Q: What does DD-RSH-CAM give for As substituting for O in Sr2AlNbO6 in Fm-3m (1 in 24)?
A: The net spin magnetisation per cell is 1 μB.

Q: What does PBEsol give for Mn on the Co site (3-fold site) in rhombohedral Co₂AgAl₄ in #160 (1/8 substitution) (remark: doubtful)?
A: The net spin magnetisation per cell is 5.723 μB.

Q: What does r2SCAN give for the neutral S vacancy in rhombohedral GdTlS₂ in #166 (28 atoms/cell)?
A: The net spin magnetisation per cell is 49 μB and the maximum site-projected spin moment is 7.009 μB.

Q: What does SCAN+rVV10 give for N on the O site (2-fold site) in triclinic Ag₃AsO₄ in #2 (1/16 substitution) (remark: doubtful)?
A: The net spin magnetisation per cell is 1 μB.

Task: estimate the r2SCAN result for the neutral Br vacancy (site 2 of 3) in monoclinic MoBr₄ in #12 (30 atoms/cell).
Answer: net spin magnetisation per cell 7 μB and maximum site-projected spin moment 0.951 μB

Task: estimate the LDA result for the neutral In vacancy (site 1 of 2) in orthorhombic ordered Sc₀.₅In₀.₅N in #47 (24 atoms/cell) (remark: doubtful: the moment doesn't fit the electron count, so bands are partly filled on this k-mesh).
Answer: net spin magnetisation per cell 2.006 μB and maximum site-projected spin moment 0.469 μB

Q: What does r2SCAN+rVV10 give for a neutral Co-on-Se antisite in Co3C2Se2O10 in C2/m (34-atom cell)?
A: The net spin magnetisation per cell is 21.01 μB and the maximum site-projected spin moment is 2.639 μB.

Q: What does r2SCAN give for a neutral Ge vacancy in AgGeAsO5 in C2/c (32-atom cell)?
A: The net spin magnetisation per cell is 0.000 μB and the maximum site-projected spin moment is 0.424 μB.

Q: What does MS-B86bl give for Cd substituting for Al (site 5 of 6) in Al2AsSb in Pm (8.33% Cd) (remark: doubtful: the moment doesn't fit the electron count, so bands are partly filled on this k-mesh)?
A: The net spin magnetisation per cell is 0.547 μB and the maximum site-projected spin moment is 0.064 μB.

Task: estimate the PBEsol result for Tl substituting for Cd in BaCdS2 in Pnma (1 in 8) (remark: doubtful).
Answer: net spin magnetisation per cell 0.333 μB and maximum site-projected spin moment 0.061 μB

Q: What does r2SCAN+SOC give for Ga on the Mg site (site 2 of 2) in orthorhombic Mg₃V₂O₈ in #64 (1/6 substitution)?
A: The net spin magnetisation per cell is 1 μB, the maximum site-projected spin moment is 0.440 μB and the max. abs. orbital moment on a single atom is 0.007 μB.

Q: What does r2SCAN+D3(BJ)-ATM give for W substituting for Ta in KLa2TaO6 in R3 (1 in 4)?
A: The net spin magnetisation per cell is 1 μB and the maximum site-projected spin moment is 0.434 μB.

Task: estimate the TASK result for Mn on the Cr site in tetragonal CrN in #139 (1/16 substitution) (remark: doubtful: the moment doesn't fit the electron count, so bands are partly filled on this k-mesh).
Answer: net spin magnetisation per cell 0.724 μB and maximum site-projected spin moment 3.551 μB

Q: What does r2SCAN give for Fe substituting for Cu in chalcopyrite CuAlSe2 in I-42d (1 in 8)?
A: The net spin magnetisation per cell is 3 μB and the maximum site-projected spin moment is 2.751 μB.

Task: estimate the r2SCAN+rVV10 result for a neutral Cr vacancy (site 2 of 2) in CaCr2HfO6 in R3 (40-atom cell).
Answer: net spin magnetisation per cell 0.000 μB and maximum site-projected spin moment 2.484 μB

Task: estimate the HSE06 result for C on the N site in cubic RhCo₃N in #221 (1/8 substitution) (remark: doubtful).
Answer: net spin magnetisation per cell 55.68 μB